Crystal  Functional  Remark  Result
Fm-3m ErSb(100) on I-42m Zr3GeO8(001)  r2SCAN+rVV10  this method failed a lab check: work of separation  work of separation 1.28 J m-2
F-43m InP(110) on Ia-3 Lu2O3(110)  r2SCAN+rVV10  -  work of separation 0.744 J m-2; shortest interatomic distance across the interface 2.20 Å; dipole-induced potential shift at the interface 1.48 eV
B1 HoAs(100)/cubic TiN(100) interface  r2SCAN+rVV10  -  work of separation 0.911 J m-2; shortest interatomic distance across the interface 2.55 Å; Φ(HoAs) − Φ(TiN) 1.19 eV
Pnma Nd2S3(101) on F-43m InP(110)  r2SCAN+rVV10  -  work of separation 0.712 J m-2; shortest interatomic distance across the interface 2.57 Å; dipole-induced potential shift at the interface -0.639 eV
F-43m SiC(110) on P-3m1 CaZn2As2(10-11)  r2SCAN+rVV10  -  work of separation 1.22 J m-2; shortest interatomic distance across the interface 2.00 Å; dipole-induced potential shift at the interface 1.50 eV
trigonal BaMg₂P₂(0001)/hexagonal WSe₂(0001) interface  r2SCAN+rVV10  -  work of separation 0.396 J m-2; shortest interatomic distance across the interface 2.99 Å; dipole-induced potential shift at the interface -0.0930 eV
tetragonal CdGeAs₂(110)/cation-ordered rock-salt Li₃NbO₄(110) interface  r2SCAN+rVV10  -  work of separation 0.616 J m-2; shortest interatomic distance across the interface 1.94 Å; dipole-induced potential shift at the interface 1.66 eV
Fm-3m Au(100) on P4/nmm BaHI(001)  r2SCAN+rVV10  this method failed a lab check: work of separation  work of separation 0.524 J m-2
cubic GaAs(100)/rock-salt NiO(100) interface  r2SCAN+rVV10  -  work of separation 1.12 J m-2; shortest interatomic distance across the interface 1.95 Å; dipole-induced potential shift at the interface 0.789 eV
cubic ZrC(100)/tetragonal ZrH₂(112) interface  r2SCAN+rVV10  -  work of separation 2.80 J m-2; shortest interatomic distance across the interface 2.25 Å; Φ(ZrC) − Φ(ZrH₂) 0.885 eV
cubic LuPd(111)/hexagonal TiB₂(0001) interface, lattice match 3  r2SCAN+rVV10  -  work of separation 4.60 J m-2; shortest interatomic distance across the interface 2.28 Å; Φ(LuPd) − Φ(TiB₂) -2.31 eV
R-3 CaSnO3(01-12) on Cmcm Sr2Ta2O7(010), fit 2  r2SCAN+rVV10  -  work of separation 1.10 J m-2; shortest interatomic distance across the interface 2.21 Å; dipole-induced potential shift at the interface -0.438 eV